{"formula": "TcReW2(331) slab", "sg": "Fm-3m", "xc": "DFT (PBEsol)", "vacuum work function [eV]": 4.69}
{"formula": "PtCs2", "sg": "Pn-3m", "xc": "the Bethe-Salpeter equation (on r2SCAN's bands)", "Bethe-Salpeter binding energy E_b of the first singlet exciton [eV]": 0.114, "ΔE_ST [meV]": 9.1, "energy spacing from the lowest singlet exciton (S_1) to the first nondark one [meV]": 114}
{"formula": "Zr2ScC3", "sg": "P-3m1", "xc": "DFT (r2SCAN)", "maximum on-site magnetic moment [μB]": 0.10, "net magnetization [T]": 0.00, "absolute value of the spin polarization at E_F [%]": 0.00, "energy by which FM order is favored over the best competing order [meV per magnetic atom]": -23}
{"formula": "Cu2Ba", "sg": "P6/mmm", "xc": "r2SCAN+rVV10", "calculated VBM–CBM gap [eV]": 0.00}
{"formula": "Au3Cs2Br", "sg": "P-3m1", "xc": "rev-vdW-DF2", "E_f [eV per atom]": -0.75}
{"formula": "Mg2Si5As8", "sg": "P-4", "xc": "DFT (r2SCAN)", "E_f [eV per atom]": -0.13}
{"formula": "MoB2S4", "sg": "P-6m2", "xc": "HSE06, on the structure from r2SCAN+rVV10", "optical dielectric constant ε_∞ calculated with HSE06": 8.08}
{"formula": "YLa3Si8", "sg": "P-4m2", "xc": "DFT (r2SCAN)", "magnetization M [μB per atom]": 0.00}
{"formula": "Zn2Au(100) slab", "sg": "Pnma", "xc": "DFT (r2SCAN)", "surface energy γ [J m-2]": 0.73}
{"formula": "orthorhombic perovskite InBiO3", "sg": "Pna21", "xc": "hybrid DFT (HSE06)", "calculated min. direct gap [eV]": 4.31}
{"formula": "Bi3Co3O11", "sg": "Pn-3", "case": "(110) surface", "xc": "DFT (r2SCAN)", "surface energy γ [J m-2]": 0.99}
{"formula": "Sn4Sb(01-18) slab", "sg": "R-3m", "xc": "DFT (r2SCAN)", "surface energy γ [J m-2]": 0.42}